DFT results

scalar-relativistic r2SCAN run on isolated neutral P–Ge diatomic system, spin-polarized (unrestricted), lowest state found finished: N_α − N_β at R = 1.8 Å = 1, N_α − N_β at R = 2 Å = 1
scalar-relativistic ωB97M-V run on isolated neutral P–Nb diatomic system, spin-polarized (unrestricted), lowest state found (remark: unlike r2SCAN's) finished: N_α − N_β at R = 0.25 Å = 0.00, N_α − N_β at R = 0.3 Å = 0.00, N_α − N_β at R = 0.35 Å = 0.00, N_α − N_β at R = 0.4 Å = 0.00, N_α − N_β at R = 1 Å = 0.00, N_α − N_β at R = 1.2 Å = 2